## InGaZnO₄ (amorphous), O atom (bonded to 1 In, 1 Ga and 2 Zn; 2.74 Å from the defect) at an O vacancy (charge +2; the missing O was bonded to 2 In and 2 Ga; nearest metals Ga at 2.2 Å, In at 2.3 Å, Ga at 2.3 Å, In at 2.7 Å and Zn at 3.0 Å)
r2SCAN results
remark: not checked against measurements; a learned potential made the glass; includes a lasting rearrangement of the glass; without the cell's charged background, about 0.2 eV higher per unit of positive charge; with the core hole its sign may differ
initial-state O 1s core-level binding energy shift relative to the O average in the defect-free film: -0.62 eV
initial-state chemical shift of the O 1s XPS binding energy from the same atom's defect-free value: 0.11 eV